Calculated properties

Cu2CoO3 (space group Pmmn), evaluated at temperature T = 300 K; r²SCAN+U; median group velocity vg of the heat carriers in the most thermally resistive direction: 1.7 km/s; median lifetime of phonons carrying heat along the worst-conducting direction: 29 ps
ZnPdTeO6 (space group P-31c), at 300 K; r2SCAN meta-GGA; median group velocity vg of the heat carriers in the most thermally resistive direction: 2.0 km/s; median lifetime of phonons carrying heat along the worst-conducting direction: 12 ps